Pd2Au (space group Cmcm, #63), (001)-oriented surface, d_slab = 4.0 Å
functional: revPBE
remark: doubtful: it includes the strain energy of another functional's geometry
γ_surf: 1.22 J m⁻²

PbSnSSe (space group R3m), (11-20) surface, 4.2 Å film
functional: rev-vdW-DF2
remark: doubtful: it includes the strain energy of another functional's geometry
γ_surf: 0.32 J m⁻²

Li2Ag5 (space group C2/m, #12), (100)-oriented surface, d_slab = 9.6 Å
functional: DFT-PBE
γ_surf: 0.74 J m⁻²

B2 YRh, (110)-oriented surface, d_slab = 4.8 Å
functional: rev-vdW-DF2
remark: doubtful: it includes the strain energy of another functional's geometry
γ_surf: 1.37 J m⁻²

Al3PAs2 (space group P3m1, #156), (11-20)-oriented surface, d_slab = 9.9 Å
functional: DFT-r2SCAN
γ_surf: 0.90 J m⁻²

SrAg2AlSb (space group I4mm), (100) surface, 4.4 Å film
functional: PET-OMat-S (machine-learned potential)
γ_surf: 0.64 J m⁻²

fcc Ti, (111)-oriented surface, d_slab = 14.2 Å
functional: PET-OMat-S (machine-learned potential)
γ_surf: 1.57 J m⁻²
observed: Ti (phase not stated): mean surface energy = 1.7 J/m² (high temperature, printed temperature unit doubtful)

In4AlP3As2 (space group R3m, #160), (11-20)-oriented surface, d_slab = 8.3 Å
functional: PET-OMat-S (machine-learned potential)
γ_surf: 0.50 J m⁻²

Fe (space group Fm-3m, #225), (001)-oriented surface, d_slab = 3.4 Å
functional: DFT-r2SCAN
remark: doubtful: it includes the strain energy of another functional's geometry
γ_surf: 3.56 J m⁻²
observed: Fe (δ, Im-3m): mean surface energy = 2.22 J/m² (high temperature, near melting point)

BeAlB (space group F-43m, #216), (110)-oriented surface, d_slab = 7.0 Å
functional: PET-OMat-S (machine-learned potential)
γ_surf: 1.87 J m⁻²

wurtzite ZnTe (space group P6_3mc, #186), (10-10)-oriented surface, d_slab = 14.8 Å
functional: DFT-PBE
remark: doubtful: it includes the strain energy of another functional's geometry
γ_surf: 0.21 J m⁻²
observed: ZnTe (F-43m): surface energy = 0.56 J/m² ((110) face, fracture energy, fracture experiments)

AuInSn (space group P3m1), (11-20) surface, 7.5 Å film
functional: PET-OMAD-S (machine-learned potential)
γ_surf: 0.59 J m⁻²

MoPt2-type VPt2, (001)-oriented surface, d_slab = 16.8 Å
functional: PET-OMat-S (machine-learned potential)
γ_surf: 2.05 J m⁻²

GePb3C3Sn (space group P3m1, #156), (11-20)-oriented surface, d_slab = 3.9 Å
functional: r2SCAN+rVV10
remark: doubtful: it includes the strain energy of another functional's geometry
γ_surf: 0.87 J m⁻²

CdZnTe2 (space group P3m1, #156), (11-20)-oriented surface, d_slab = 11.3 Å
functional: PET-OMat-S+D3(BJ) (machine-learned potential)
γ_surf: 0.33 J m⁻²

oP10-FeB4, (010)-oriented surface, d_slab = 7.9 Å
functional: WC
remark: doubtful: it includes the strain energy of another functional's geometry
γ_surf: 3.89 J m⁻²